Computed values

bare MgO(100) surface, surface Mg atom (bonded to 5 O, and to N of the adsorbate; 0.1 Å above the adsorbate-free surface's top heavy atom) beside intact adsorbed SiMe3(NMe2), 0.71 nm⁻² coverage | r2SCAN ΔSCF on r2SCAN+rVV10 geometries (remark: its lab check passed, but had no case like this; its calibration, in a metal, may not carry over) | BE(Mg 2p3/2) relative to E_vac of the surface prior to adsorption (single-line experimental calibration) 53.65 eV